With transition-state theory on ωB97M-V//r2SCAN+rVV10 with a CCSD(T) cluster correction, we obtain for the reaction O-H* + SiH2Cl2 → O-SiH2Cl* + HCl (first ligand exchange) on mixed OH- and H-terminated Ge(100)-(2×1), one of each on every dimer, OH all on one side of the dimer row (surface supercell of 1.28 nm²) (remark: r2SCAN+rVV10 missed its lab check on barriers) a lg(r/s⁻¹) per free surface site, gas → TS, 1 Torr, 100 °C of 3.5, a lg(r/s⁻¹) per free surface site, gas → TS, 1 Torr, 200 °C of 2.8, a lg(r/s⁻¹) per free surface site, gas → TS, 1 Torr, 300 °C of 2.5, a lg(r/s⁻¹) per free surface site, gas → TS, 1 Torr, 400 °C of 2.2, a base-10 logarithm of the rate constant (s⁻¹) at 100 °C, with the adsorbed state as the initial state of 10.1 and a base-10 logarithm of the rate constant (s⁻¹) at 200 °C, with the adsorbed state as the initial state of 10.6.
Calculations on the etch step (*O)2SiF2 + Cl2(g) → (*O)SiClF2 + *OCl (Cl2 breaking the Si-O back bond; once the site has reacted with 1 HF) on α-cristobalite SiO$_{2}$(101) with a surface fluorine density of 4.9 nm⁻² (in-plane cell area of 1.63 nm²) with transition-state theory on HSE06-D3(BJ)//r2SCAN+rVV10 with a CCSD(T) cluster correction (remark: r2SCAN+rVV10 missed its lab check on barriers; a higher saddle may lie on the way; a lower path may exist) yield a common logarithm of the rate in s⁻¹ per empty site for crossing the barrier from the gas at 1 Torr and 25 °C of -50.6, a common logarithm of the rate in s⁻¹ per empty site for crossing the barrier from the gas at 1 Torr and 250 °C of -28.0, a common logarithm of the rate in s⁻¹ per empty site for crossing the barrier from the gas at 1 Torr and 600 °C of -15.9, a log10 of the forward rate constant (s⁻¹) at 25 °C, starting from the adsorbed reactant of -45.1, a log10 of the forward rate constant (s⁻¹) at 250 °C, starting from the adsorbed reactant of -21.0 and a log10 of the forward rate constant (s⁻¹) at 600 °C, starting from the adsorbed reactant of -8.1.